| Compound | Space group | Case | Method | Remark | Result |
|---|---|---|---|---|---|
| methylated amorphous SiO₂ with 2.8 × 10¹⁴ Si-CH₃/cm² and 1.4 × 10¹⁴ OH/cm² (SiOCH model) | - | reaction CHO2* + H2 → HCOOH + H* at a full inhibitor layer of HCOOH (bound by HCOOH + OH* → CHO2* + H2O; 1.4 per nm²), 1.45 nm² of surface per supercell | HSE06-D3(BJ)//r2SCAN+rVV10 | r2SCAN+rVV10 missed its lab check on layers' densities and losses; one patch of a glass that a learned potential made; the slab may have a lower form | barrier height measured from the adsorbed state 1.82 eV; apparent barrier (transition state vs. separated reactants) 1.72 eV; ΔE_rxn (separated reactants → adsorbed products) 0.59 eV; overall reaction energy, separated reactants to separated products 0.89 eV; by-product desorption energy 0.30 eV |
| reaction IrH(PF3)4(g) + 9/2 H2O2(g) → Ir(s) + 4 POF3(g) + 5 H2O(g) | - | - | ωB97M(2) with measured sublimation enthalpies | the same calculation in ωB97M-V missed its lab check | ΔH_298K for the reaction -15.14 eV |
| Si (Fd-3m) with Ga on 0.781% of the Si sites (3.9×10²⁰ cm⁻³) | - | periodic array of neutral dopants, at the undoped r2SCAN lattice, no spin-orbit coupling | TASK on r2SCAN geometries | the same calculation in HSE06 missed its lab check | theoretical doping-induced band gap change between the host-like band edges -0.058 eV |
| ZrN | Fm3̄m, #225 | Ptᵢ center | RPBE on r2SCAN geometries | not checked against measurements; it pushes an atom of N off its site | impurity formation energy of Pt with μ_Pt = E_bulk(Pt) 7.85 eV |
| the gas-phase dissociative electron attachment e⁻ + CF3CH2CHF2 → CHF2CH2 + CF3⁻ | - | parent molecule: 1,1,1,3,3-pentafluoropropane | B2GP-PLYP-D3(BJ)//ωB97X-D3(BJ) | not checked against measurements | thermochemical reaction threshold ΔE(0 K) 2.48 eV |
| bare Cu(111) surface | - | reaction C4H10O3P* + H2 → BuPO3H2 + H* at a full inhibitor layer of butylphosphonic acid (bound by BuPO3H2 → PC4H10O3* + ½ H2; 5.4 per nm²), 1.48 nm² of surface per supercell | rev-vdW-DF2//r2SCAN+rVV10 | r2SCAN+rVV10 missed its lab check on layers' densities and losses | ΔE_rxn (separated reactants → adsorbed products) -0.23 eV; overall reaction energy, separated reactants to separated products 1.25 eV; by-product desorption energy 1.48 eV |
| borophosphosilicate glass with three B and two P to 14 Si (modelled as Si28B6P4O75) | - | one Kr atom | r2SCAN on r2SCAN+rVV10 geometries | not checked against measurements; the glass is a bond-switching model; in some cells counted from a lower form of the glass | permeation energy barrier ΔE_perm (top of the easiest pathway through the glass, with the free gas as zero), median value for 5 cells 1.83 eV; 5-cell median of the bottleneck energy on the easiest diffusion path through the glass, relative to the most stable site 1.71 eV |
| reaction Cu(cod)* → Cu(cyclo[CH2CH2CHCHCH2CHCHCH])* + H* on Al-terminated θ-CuAl2(001) | - | cod: 1,5-cyclooctadiene | rev-vdW-DF2 | the barrier may be too low, as DFT didn't follow the whole path | C-H bond length in the transition state (breaking bond) 1.54 angstrom; ν_imag of the transition state (magnitude, slab frozen) 1024 cm-1; net adsorbate charge at the transition state from Bader analysis -1.38 e; zero-point energy correction to the forward activation energy -0.16 eV |
| Si(SiH₃)F₂-SiH₃ + HF + H₃O⁺ (aqueous Si–Si cleavage, Si cluster model) | - | 3 more waters included explicitly, 1 mol dm⁻³ etchant with its components already associated, proceeds associatively | PBE0-D3(BJ)/SMD//B3LYP-D4 | this method missed its lab check; the change with temperature is unreliable | log10 of the reaction rate per bond in 1/s from the Eyring equation at 80 °C with the preassociated etchant complex at 1 M -5.5 |
| the aqueous cleavage of the Si-H bond of Si-H on the dimer of a nine-atom cage cut from Si(100) and capped with H (a cluster model of silicon) by F⁻ | - | 3 further explicit waters, etchant at 1 mol/L, associative path | ωB97M-V/C-PCM//B3LYP-D4 | this method missed its lab check; the change with temperature is unreliable; B3LYP-D4 and ωB97M-V disagree, so the saddle may be misplaced; a lower path may exist | base-10 logarithm of the per-bond Eyring rate in s⁻¹ at 80 °C and an etchant concentration of 1 mol L⁻¹ -10.0 |
| atomic N adsorbed on hydroxylated β-Ga2O3(010), with 5.8 terminal OH and 5.8 bridging OH per nm² | - | at an adsorbate coverage of 0.73 per square nanometre | r2SCAN+rVV10 | at best metastable, as a reacted form is lower in r2SCAN+rVV10; a bond of the surface opens | surface deformation energy 3.83 eV; interaction energy between the distorted adsorbate and distorted surface -5.01 eV; nonlocal dispersion contribution to the adsorption energy -0.11 eV; ΔZPE of adsorption 0.12 eV; highest harmonic vibrational frequency of the adsorbate 1168 cm-1 |
| polar orthorhombic (Pca21) HfO₂ with Y on 6.25% of the cation sites and compensating vacancies on 1.56% of the O sites | - | (001) film, in-plane biaxial strain +3%, a single quasi-random Hf₃₀Y₂O₆₃ configuration | r2SCAN+rVV10 | - | Z*(Y), mean 3.93 e; Z*(Hf), mean 5.16 e; Z*(O), mean -2.58 e |
| gaseous CH2Ph | - | name: benzyl radical | binary-encounter-Bethe (BEB) theory on Hartree-Fock orbitals with an ωB97M-V threshold | not checked against measurements | incident electron energy at maximum ionization cross section 74 eV |
| amorphous InGaZnO₄ (a-InGaZnO₄) | - | O atom (bonded to 1 In, 1 Ga and 1 Zn; 2.97 Å from the defect) at an O vacancy (charge 0; the missing O was bonded to 1 In, 1 Ga and 2 Zn; nearest metals Ga at 1.7 Å, Zn at 1.8 Å, Zn at 2.3 Å, In at 2.4 Å and Zn at 3.2 Å) | HSE06 on r2SCAN geometries | such values missed their lab check; a learned potential made the glass | ¹⁷O quadrupole coupling C_Q (eQV_zz/h) 5.33 MHz |
| gas-phase reaction GeCl3(OSiMe3) → GeCl3 + OSiMe3 | - | - | a collision-limit estimate on CCSD(T)//PBE0-D3(BJ) | not checked against measurements | log10 of an upper bound on the high-pressure rate constant in s⁻¹ at 200 °C -29.6; log10 of an upper bound on the high-pressure rate constant in s⁻¹ at 300 °C -20.9; log10 of an upper bound on the high-pressure rate constant in s⁻¹ at 400 °C -14.9 |
| LuSi | Cmcm, #63 | Siᵢ center | PBEsol + transition-state theory with r2SCAN vibrations | the same calculation in r2SCAN missed its lab check on diffusion in compounds | log10 of the defect diffusion coefficient along the b axis in cm²/s at 300 °C -15.1 |